Calculated properties

- gaseous InH(NMe3), name: hydrido(trimethylamine)indium: PBE0-D3(BJ)//ωB97X-D3(BJ) (remark: not checked against measurements) vertical ionization energy 6.80 eV, adiabatic ionisation potential (AIP) 6.61 eV
- isolated slab with 5 metal-atom layers built from bulk non-polar Pbcn ZrO2 in the (111) orientation, top and bottom surfaces each with 1 HF added per 48 Å², Miller indices of the 5.0 × 5.6 × 5.2 Å cell: r2SCAN+rVV10 (remark: not checked against measurements) relative energy of the parent bulk polymorph, referenced to bulk monoclinic P21/c 142.5 meV per cation
- pristine TiN(100), tricarbonyl(1,3-cyclohexadiene)ruthenium adsorbed on a full inhibitor layer of butylphosphonic acid (bound by BuPO3H2 → PC4H10O3* + ½ H2; 5.6 per nm²), less one molecule per cell,, A = 1.78 nm² per cell: optB88-vdW//r2SCAN+rVV10 (remark: not checked against measurements) energy of molecular adsorption, with negative values meaning bound -0.76 eV
- an isolated pair of neutral Zn and Sr atoms, lowest electronic state found, classical scattering by the repulsive part of the potential, by centre-of-mass energy: scalar-relativistic r2SCAN (remark: not checked against measurements) diffusion cross section at 100 eV 4.08 Å², diffusion cross section at 300 eV 2.48 Å², diffusion cross section at 1000 eV 1.39 Å², diffusion cross section at 3000 eV 0.730 Å²
- gas-phase reaction AlMeCl2(NH2Me) → AlMeCl2 + MeNH2: a collision-limit estimate on ωB97M(2)//PBE0-D3(BJ) (remark: not checked against measurements) upper limit of log10 k∞ (k∞ in s⁻¹) at 200 °C 1.7, upper limit of log10 k∞ (k∞ in s⁻¹) at 300 °C 4.6, upper limit of log10 k∞ (k∞ in s⁻¹) at 400 °C 6.5
- β-Ga2O3, H_i-C_O associate, charge -1, at a 3-fold site of O, Cs symmetry, local vibrational mode: the 2nd highest of 4, a bend or wag of H across its bond to C: RPBE at r2SCAN's lattice harmonic wavenumber 915 cm⁻¹
- Si27C18O45H54 model of porous organosilicate glass (SiCOH) with two methyls for every three silicon atoms, one Xe atom: transition-state theory on rev-vdW-DF2 on r2SCAN+rVV10 geometries (remark: not checked against measurements; the glass is a bond-switching model; uncertain by an order of magnitude or more; a real film may be far more permeable; in some cells the gas only turns or shifts at the saddle, or one of the path's saddles is unconfirmed, so the barrier may be too low, or the top is approximate, as no saddle converged) log10 of the permeation coefficient in mol/(m·s·Pa) (low-pressure limit, 25 °C, median of 5 cells) -13.0, log10 of the permeation coefficient in mol/(m·s·Pa) (low-pressure limit, 200 °C, median of 5 cells) -13.2, log10 of the permeation coefficient in mol/(m·s·Pa) (low-pressure limit, 400 °C, median of 5 cells) -13.3
- reaction of BCl3 with SiHCl3 to form BCl2SiCl3 and HCl in the gas phase: ωB97M-V//ωB97X-D3(BJ) Eckart-barrier tunneling enhancement factor at the highest saddle point at 100 °C 1.8, Eckart-barrier tunneling enhancement factor at the highest saddle point at 200 °C 1.4, Eckart-barrier tunneling enhancement factor at the highest saddle point at 300 °C 1.3, Eckart-barrier tunneling enhancement factor at the highest saddle point at 400 °C 1.2
- Os2Al3 (I4/mmm): RPBE (remark: not checked against measurements) electron-phonon coupling constant λ 0.243, λ_tr (∥ a) 0.255, transport electron-phonon coupling constant λ_tr along c 0.258, Allen-Dynes logarithmic average phonon frequency 18.4 meV
- NiAl (Pm-3m), substrate-free layer, 3 nm thick, parallel to the (100) plane, 21-atomic-layer slab with two Al-terminated surfaces: RPBE on rescaled r2SCAN geometries (remark: not checked against measurements) per-atom excess energy E_exc vs. bulk (0 K, extra atoms vs. Al metal) 0.065 eV/atom, surface energy per nominal area at 0 K (excess atoms referenced to Al metal) 1.28 J/m²
- hydrogen-passivated silicon (001) 2×1 surface at +1.5% strain parallel to the surface, reaction GeH4(g) + H* → GeH3* + H2(g) (exchange with a surface group; the molecule's Ge atom gives one of its own H atoms to the leaving group, and takes the surface's) at a surface Si atom, A = 2.44 nm² per surface cell: RPBE//r2SCAN+rVV10 (remark: not checked against measurements; a lower path may exist) activation energy with respect to the adsorbed reactant 1.93 eV, transition state energy with respect to the isolated reactants 2.11 eV, reverse barrier from the adsorbed products 2.21 eV, overall activation energy, largest rise from any state to a later one, with desorption included 2.11 eV
- the gas-phase reaction LaCl2(OSiMe3) → LaCl2 + OSiMe3: PBE0-D3(BJ) La-O bond distance to the departing ligand in the reactant complex 2.088 Å, total Wiberg-Mayer bond order to the leaving ligand 1.12, relaxed force constant of the dissociating bond 259 N/m, total Bader charge of the departing ligand in the reactant complex -0.66 e, electronic dissociation energy to unrelaxed fragments 558 kJ mol⁻¹